{"compound": "crystalline RuW deposited on a-Al2O3", "method": "r²SCAN", "remark": "a learned potential made the glass; this method failed its lab check", "effective metal work function [eV]": 4.623}
{"compound": "Pm-3m NdHg(100) on C2/c Li3TaO4(001)", "method": "r2SCAN+rVV10 with HSE06 band edges", "remark": "this method failed a lab check: a barrier's change between two metals on one substrate; 4f levels left out", "n-type SBH [eV]": 1.08, "p-type SBH [eV]": 5.07}
{"compound": "Ba/GaN(10-10) contact", "method": "r2SCAN with HSE06 band edges", "remark": "this method failed its lab check", "n-type SBH [eV]": 1.02, "p-type SBH [eV]": 2.13}
{"compound": "Tl(0001)–NiSi(210) interface", "method": "r2SCAN+rVV10", "ideal work of separation (W_sep) [J m-2]": 1.56, "W_ad (capped at 2γ_metal) [J m-2]": 0.94, "contact angle [degrees]": 0, "interface distance d_int [angstrom]": 1.98}
{"compound": "Pm-3m FeNi3(100) on Pnnm OsSb2(101)", "method": "r2SCAN+rVV10 with HSE06 band edges", "remark": "this method failed a lab check: a barrier's change between two metals on one substrate", "n-type SBH [eV]": 0.36, "p-type SBH [eV]": 0.53}
{"compound": "hexagonal Tc(10-11) on top of orthorhombic Rh2O3(100)", "method": "r2SCAN+rVV10", "remark": "this method failed a lab check: work of separation", "separation work [J m-2]": 3.88}
{"compound": "ZrGe/InAlAs2(001) contact", "method": "r2SCAN with HSE06 band edges", "remark": "this method failed its lab check", "n-type SBH [eV]": 0.36, "p-type SBH [eV]": 1.00}
{"compound": "TiNi/c-BN(001) contact", "method": "r2SCAN with HSE06 band edges", "remark": "this method failed its lab check", "n-type SBH [eV]": 3.46, "p-type SBH [eV]": 2.32}
{"compound": "film of tetragonal ZnSiAs2(110) on tetragonal Si3Ge(112) [diamond structure (110)]", "method": "r2SCAN+rVV10 with dielectric-dependent hybrid r2SCAN band edges", "remark": "not checked against measurements", "valence band offset (film relative to the substrate) [eV]": -0.40, "conduction band offset (film relative to the substrate) [eV]": 0.57}
{"compound": "Bi(0001) on MgB-ended MgB2(10−14) (aluminium diboride structure)", "method": "r2SCAN+rVV10", "interface distance d_int [angstrom]": 1.65}
{"compound": "rock-salt NdTe(100) on a trigonal Mg3Nb6O11(01-12) substrate", "method": "r2SCAN+rVV10 with HSE06 band edges", "remark": "this method failed a lab check: a barrier's change between two metals on one substrate; 4f levels left out", "n-type SBH [eV]": 0.40, "p-type SBH [eV]": 0.78}
{"compound": "monolayer GaS on 1T-TaS2", "method": "r2SCAN+rVV10 with HSE06 band edges", "remark": "this method failed a lab check: a barrier's change between two contacts, against spectra", "n-type SBH [eV]": 1.655, "p-type SBH [eV]": 1.619}